Calculated properties

With DD-r2SCANH, we obtain for trigonal Cs2PdF6 (P-3m1) a calculated minimum direct band gap of 7.308 eV.
Calculations on double perovskite Ba2ScNbO6 (Fm-3m) (under 16 GPa) with PBE0 yield a calculated bandgap of 5.15 eV.